Calculated properties

monoclinic Ti<sub>2</sub>ZnN (C2/m) by DFT-LDA -> electronic DOS in a window of about ±0.4 eV centered on the Fermi energy 0.613 states/eV per atom
monoclinic Ta<sub>2</sub>Nb<sub>4</sub>Mo<sub>3</sub>W<sub>3</sub> (Cm) by r2SCAN meta-GGA -> electronic DOS in a window of about ±0.4 eV centered on the Fermi energy 0.731 states/eV per atom, highest zone-center phonon frequency of the computed cell 268.2 1/cm, alloy formation enthalpy from the P2/m parent compounds TaNb<sub>2</sub>Mo<sub>3</sub> and TaNb<sub>2</sub>W<sub>3</sub> -0.629 meV/atom
triclinic TaTiMo<sub>10</sub> (P-1) by AM05 -> electronic DOS in a window of about ±0.4 eV centered on the Fermi energy 0.551 states/eV per atom
cubic Nb<sub>3</sub>Rh (Pm-3n) by GGA-PBEsol -> electronic DOS in a window of about ±0.4 eV centered on the Fermi energy 0.911 states/eV per atom, Hill-averaged shear modulus G<sub>H</sub> 92.76 GPa, Young's modulus E in the Hill approximation 244.0 GPa, single-crystal elastic constant C11 412.4 GPa, single-crystal elastic constant C12 123.9 GPa, single-crystal elastic constant C44 68.49 GPa
CaNi2PtAl2 (Cmmm) by HSE06 hybrid DFT -> electronic DOS in a window of about ±0.4 eV centered on the Fermi energy 0.249 states/eV per atom, Hill-averaged shear modulus G<sub>H</sub> 75.89 GPa, Young's modulus E in the Hill approximation 188.4 GPa, highest zone-center phonon frequency of the computed cell 374.5 1/cm, alloy formation enthalpy from the P6/mmm parent compounds CaNi<sub>3</sub>Al<sub>2</sub> and CaPt<sub>3</sub>Al<sub>2</sub> -39.19 meV/atom, Poisson's ratio (Hill) 0.242
Nb2Ru (C2/m) by mBEEF -> electronic DOS in a window of about ±0.4 eV centered on the Fermi energy 0.818 states/eV per atom
monoclinic V<sub>3</sub>Zn<sub>6</sub>Al<sub>2</sub>Ga (C2/m), at 2 gigapascals by r²SCAN+D3(BJ) -> electronic DOS in a window of about ±0.4 eV centered on the Fermi energy 0.318 states/eV per atom
cubic Ce<sub>6</sub>Ga<sub>2</sub>ON (Fm-3m) by GGA-PBEsol -> electronic DOS in a window of about ±0.4 eV centered on the Fermi energy 2.858 states/eV per atom, spin polarization near the Fermi level 31.04 %, highest zone-center phonon frequency of the computed cell 460.8 1/cm, largest single-site spin moment (m<sub>max</sub>) 0.433 Bohr magnetons, alloy formation enthalpy from the Pm-3m parent compounds Ce<sub>3</sub>GaN and Ce<sub>3</sub>GaO -8.676 meV/atom
HfZr3Se6Te2 (P3m1), +0.75% biaxial strain in the (0001) plane by r²SCAN+D3(BJ) -> electronic DOS in a window of about ±0.4 eV centered on the Fermi energy 0.180 states/eV per atom, E<sub>strain</sub> 1.076 meV/atom, mean in-plane stress σ<sub>∥</sub> (positive = tensile) 0.856 GPa
cubic Ni<sub>3</sub>In (Pm-3m) by r2SCAN meta-GGA -> electronic DOS in a window of about ±0.4 eV centered on the Fermi energy 0.732 states/eV per atom, spin polarization near the Fermi level -52.65 %, largest single-site spin moment (m<sub>max</sub>) 0.340 Bohr magnetons
SrAu2Zn2 (Fmmm) by GGA-PBEsol -> electronic DOS in a window of about ±0.4 eV centered on the Fermi energy 0.420 states/eV per atom
rhombohedral Pd<sub>3</sub>O<sub>8</sub> (R-3), at the lattice parameters of Ni<sub>3</sub>O<sub>8</sub> by DFT-LDA -> electronic DOS in a window of about ±0.4 eV centered on the Fermi energy 0.508 states/eV per atom
LaCu2Hg2 (Fmmm) by AM05 -> electronic DOS in a window of about ±0.4 eV centered on the Fermi energy 0.611 states/eV per atom
orthorhombic Hf<sub>2</sub>Pd<sub>3</sub>Pt<sub>3</sub> (Fmmm) by GGA-PBEsol -> electronic DOS in a window of about ±0.4 eV centered on the Fermi energy 0.269 states/eV per atom, Hill-averaged shear modulus G<sub>H</sub> 112.5 GPa, Young's modulus E in the Hill approximation 290.5 GPa, highest zone-center phonon frequency of the computed cell 217.1 1/cm, alloy formation enthalpy from the Pm-3m parent compounds HfPd<sub>3</sub> and HfPt<sub>3</sub> -23.64 meV/atom, Poisson's ratio (Hill) 0.291
rock-salt TiC (Fm-3m) by DFT-LDA -> electronic DOS in a window of about ±0.4 eV centered on the Fermi energy 0.158 states/eV per atom
CoTiNi2N (P4/mmm) by AM05 -> electronic DOS in a window of about ±0.4 eV centered on the Fermi energy 1.421 states/eV per atom, largest single-site spin moment (m<sub>max</sub>) 0.000 Bohr magnetons
trigonal Ge<sub>2</sub>SiC (P3m1) by GGA-PBEsol -> electronic DOS in a window of about ±0.4 eV centered on the Fermi energy 0.181 states/eV per atom
In4SiGeS2Te4 (Amm2), at 0.5 GPa by HSE06 hybrid DFT -> electronic DOS in a window of about ±0.4 eV centered on the Fermi energy 0.340 states/eV per atom
Ca2AgAu5Ga4 (Immm) by r²SCAN+SOC -> electronic DOS in a window of about ±0.4 eV centered on the Fermi energy 0.325 states/eV per atom, alloy formation enthalpy from the Cmmm parent compounds CaAg<sub>3</sub>Ga<sub>2</sub> and CaAu<sub>3</sub>Ga<sub>2</sub> -12.93 meV/atom
rhombohedral Sb<sub>4</sub>Al<sub>3</sub>PAs<sub>6</sub> (R3m) by optB86b-vdW -> electronic DOS in a window of about ±0.4 eV centered on the Fermi energy 0.146 states/eV per atom
Ca3Be2Cu2As4 (P-3m1) by vdW-DF-cx -> electronic DOS in a window of about ±0.4 eV centered on the Fermi energy 0.154 states/eV per atom
Sn4Ge3Pb2Si (R3m) by HSE06 hybrid DFT -> electronic DOS in a window of about ±0.4 eV centered on the Fermi energy 0.112 states/eV per atom
cubic Co<sub>4</sub>Hf<sub>3</sub>Ga (Im-3m) by GGA-PBEsol -> electronic DOS in a window of about ±0.4 eV centered on the Fermi energy 0.827 states/eV per atom, spin polarization near the Fermi level 5.00 %, Hill-averaged shear modulus G<sub>H</sub> 59.42 GPa, Young's modulus E in the Hill approximation 159.9 GPa, highest zone-center phonon frequency of the computed cell 199.9 1/cm, largest single-site spin moment (m<sub>max</sub>) 0.464 Bohr magnetons
trigonal In<sub>3</sub>NAs<sub>2</sub> (P3m1), at the lattice parameters of In<sub>3</sub>NP<sub>2</sub> by GGA-PBEsol -> electronic DOS in a window of about ±0.4 eV centered on the Fermi energy 0.094 states/eV per atom